Simulation summary

r2SCAN-D4//ωB97X-D3(BJ) predicts that the gas-phase dissociation Ni(MeCp)(allyl) → Ni(allyl) + MeCp (remark: not checked against measurements) has a bond dissociation energy at 0 K of 4.14 eV.